Calculated properties

Task: estimate the DFT-PBE result for InGaAl2O6 (Cm).
Answer: Al–neighbour distance averaged over the 4 closest atoms 1.881 Å

As measured, HfN (Fm-3m) has a formation enthalpy of -369.3 kJ/mol, or -1.914 eV/atom (298 K).
Task: estimate the DFT-PBE result for hexagonal HfN (P6<sub>3</sub>/mmc).
Answer: ΔE<sub>f</sub> -1.70 eV per atom

Task: estimate the HSE06@PBE result for a sheet of monoclinic Bi<sub>3</sub>SbTe<sub>6</sub> (Pm) (2 layers).
Answer: IP 5.02 eV

Q: What does DFT-PBEsol give for hexagonal Fe<sub>6</sub>GeSi<sub>2</sub>Sn<sub>3</sub> (P-6m2)?
A: The N(E) within ~0.4 eV of E<sub>F</sub> is 0.890 states/eV per atom, the spin polarization around the Fermi energy is -50.25 %, the largest single-site spin moment (m<sub>max</sub>) is 1.407 μ_B and the formation energy referenced to the P-6m2 phases of Fe<sub>2</sub>SnGe and Fe<sub>2</sub>SnSi is -14.24 meV/atom.